Computed values

Task: estimate the HSE06 ΔSCF on r2SCAN geometries result for a Ga atom (neighbours O at 1.90, 1.92, 1.95 and 1.98 Å; H at 1.57 Å; nearest metal Ga at 2.83 Å; 1.57 Å from the defect) at interstitial H (charge -1; as H on metal; nearest metals Ga at 1.6 Å, Ga at 2.3 Å, Ga at 2.6 Å, Ga at 2.7 Å and Ga at 3.1 Å) in Ga$_2$O$_3$ in the amorphous phase (remark: not checked against measurements; a learned potential made the glass; usually not the lowest form at this charge; includes a lasting rearrangement of the glass; without the cell's charged background, about 0.2 eV higher per unit of positive charge).
Answer: core-level Ga 2p binding-energy shift (relative to its element's mean in the defect-free film) -0.48 eV

Q: What does r2SCAN ΔSCF give for a Ga atom (neighbours O at 1.81, 1.85 and 1.87 Å; H at 1.62 Å; nearest metal Zn at 2.71 Å; 1.62 Å from the defect) at an O vacancy holding two H (charge +2; as one H on metal and a hydroxyl; the missing O was bonded to 2 In and 1 Ga; nearest metals Ga at 1.7 Å, In at 2.0 Å, In at 2.3 Å, In at 3.6 Å and Zn at 4.6 Å) in underdense amorphous InGaZnO$_4$ of density 4.75 g/cm³ (remark: not checked against measurements; a learned potential made the glass; without the cell's charged background, about 0.2 eV higher per unit of positive charge)?
A: The core-level Ga 2p binding-energy shift (relative to its element's mean in the defect-free film) is 0.09 eV.